DFT results

* trigonal Ru2SrO6 in No. 162, under +1.5% shear between [1-100] and [0001]: PBEsol lowest zone-center optical phonon frequency (negative if imaginary) 103.2 cm-1
* tetragonal Ga4NP2Sb in No. 115: PBEsol elastic stiffness constant C33 113.3 GPa, elastic stiffness constant C44 51.33 GPa, Poisson's ratio (Hill) 0.306, empirical-model Hv 5.793 GPa, longitudinal wave speed cL in a polycrystal 5.177 km s⁻¹, aggregate shear-wave velocity VS 2.738 km s⁻¹